Formula, Symmetry, observed, Theory, Remark, Highest zone-center phonon frequency [cm-1]
Ga2TeS2, "I41md, no. 109", -, r2SCAN, without LO-TO splitting, 384
kanonaite (MnAlSiO5), -, -, r2SCAN+U, without LO-TO splitting, 1053
BeO, F-43m, "BeO (bromellite, P63mc): highest zone-centre phonon = 1097 cm⁻¹ (Raman)", r2SCAN, without LO-TO splitting, 722
BaCa2(AsO4)2, R-3, -, HSE06, without LO-TO splitting, 865
NiGeO3, R-3, -, r2SCAN, without LO-TO splitting, 696
NaAg2GaF6, P21/c, -, r2SCAN0, without LO-TO splitting, 556
Mg2Ge3O8, "P4332, no. 212", -, r2SCAN, without LO-TO splitting, 782
Magnéli phase trivanadium pentoxide, "P2/c, no. 13", -, r2SCAN+U, without LO-TO splitting, 745
Na2LiInP2, "Ibam, no. 72", -, HSE06, without LO-TO splitting, 399
calcium gallate, "Pna21, no. 33", -, r2SCANh, without LO-TO splitting, 779
lithium metasilicate, "Cmc21, no. 36", -, PBE0, without LO-TO splitting, 1039
monoclinic HfO2, P21/c, "highest zone-centre phonon = 774 cm⁻¹ (monoclinic, highest Raman-active mode, Raman spectroscopy)", r2SCANh, without LO-TO splitting, 780
ordered Cd0.25Zn0.75Se, "P-43m, no. 215", -, r2SCAN+rVV10, without LO-TO splitting, 212
KGaTe2, I-42d, -, HSE06+D3, without LO-TO splitting, 229
Y2BeO4, "Pnma, no. 62", -, r2SCAN, without LO-TO splitting, 1084
monoclinic zirconium dioxide, -, "highest zone-centre phonon = 757 cm⁻¹ (monoclinic, highest Raman-active mode, Raman spectroscopy)", r2SCANh, without LO-TO splitting, 758
BaSnO2, "P21/c, no. 14", -, HSE06, without LO-TO splitting, 631
Ba3ZnO4, Pnma, -, r2SCANh, without LO-TO splitting, 543
Ca2Nb2O7, C2/m, -, r2SCAN, without LO-TO splitting, 879
magnesium metaborate, "C2/c, no. 15", -, LDA, without LO-TO splitting, 1155
In2V2O7, Fd-3m, -, r2SCAN+U, without LO-TO splitting, 780
perrierite-type Sr4Ti5Si4O22, "C2/m, no. 12", -, r2SCANh, without LO-TO splitting, 1122
Cs2HfF6, P-3m1, -, r2SCAN0, without LO-TO splitting, 595
CuAu-ordered In0.5Al0.5As, "P-4m2, no. 115", -, HSEsol, without LO-TO splitting, 359
SrFeSbO5, "Pbam, no. 55", -, r2SCAN+U, without LO-TO splitting, 708
K3GdI6, "C2, no. 5", -, r2SCAN+rVV10, without LO-TO splitting, 140
Na7SbO6, "R3, no. 146", -, r2SCANh, without LO-TO splitting, 615
Li4Mn3Fe3Sb2O16, P1, -, r2SCAN+U, without LO-TO splitting, 742
Hf15SiO32, "P1, no. 1", -, r2SCAN, without LO-TO splitting, 819
Tl3F5, "Pnma, no. 62", -, r2SCAN0, without LO-TO splitting, 448
In10SnS14, "Pm, no. 6", -, r2SCAN, without LO-TO splitting, 332
ordered Hg0.2Cd0.8Te, "I-4, no. 82", -, r2SCAN, without LO-TO splitting, 150